| compound | space group | case | theory | remark | ionization potential (IP) [eV] | observed |
|---|---|---|---|---|---|---|
| SnSSe | Pm | sheet, 1 layer | HSE06@PBE | - | 6.60 | - |
| Sc6Se3TeS5 | - | sheet | HSE03 | doubtful | 6.64 | - |
| KF (potassium fluoride) | Fm-3m | (001) surface plane, thickness t = 10.8 Å | PBE | - | 5.96 | KF (Fm-3m): ionisation energy 10.44 eV (photoelectric threshold) |
| HfTiO4 (hafnium titanate) | C2 | (100) surface plane, thickness t = 9.7 Å | HSEsol | - | 8.82 | - |
| TiGeO4 | I41/a | (001) surface plane, thickness t = 10.2 Å | HSE06 | - | 8.32 | - |
| Ga6P3Sb2As | C2 | (100) surface, 18.4 Å film | PBEsol | - | 4.78 | - |
| monoclinic zirconia | - | (001) surface plane, thickness t = 10.4 Å | PBEsol | - | 7.07 | - |
| HfZrS4 | I-4m2 | (100) surface plane, thickness t = 7.6 Å | PBE | - | 5.78 | - |
| Mg2SSe | R-3m | (11-20) surface plane, thickness t = 9.4 Å | LDA | - | 4.81 | - |
| zinc blende gallium nitride | F-43m | (110) surface plane, thickness t = 11.1 Å | r2SCAN | - | 5.92 | GaN (P63mc): ionisation energy 7.5 eV (p-type; sum of electron affinity and band gap) |
| 2H-aluminum nitride | - | (10-10) surface plane, thickness t = 5.4 Å | PBE+rVV10L | - | 5.71 | AlN (P63mc): ionisation energy 9.5 eV (air-exposed epitaxial film, unchanged after sputter and anneal, synchrotron ARUPS) |
| TiS2 (titanium disulfide) | I-42d | (110) surface plane, thickness t = 7.6 Å | HSE03 | - | 7.06 | - |
| BaCl2 (barium chloride) | - | slab model of the (10-10) surface, approximately 14 Å thick, with I on the outermost Cl sites | PBEsol | - | 6.42 | - |
| Rb3BrI2 | P4/mmm | (110) surface plane, thickness t = 9.1 Å | RPBE+D3 | - | 4.93 | - |
| Sb2S3 | C2/m | sheet, 1 layer | PBE+D3(BJ) | - | 6.10 | - |
| BP (boron phosphide) | P63/mmc | 2D sheet, 5-layer stack | rev-vdW-DF2 | - | 5.33 | - |